We ran RPBE on an individual Cr atom on the (0001) surface of Co (remark: functionals disagree on its spin) and found that its shortest interatomic distance to Co at the top of the lowest hopping barrier is 2.43 Å, its height h at the TS of the most favorable hop, above the top atom of the clean surface is 2.02 Å, its Bader charge at the saddle point of the lowest-barrier hop is 0.49 e and its absolute Hirshfeld spin moment of the adatom at the saddle point of the easiest hop is 4.30 μ_B.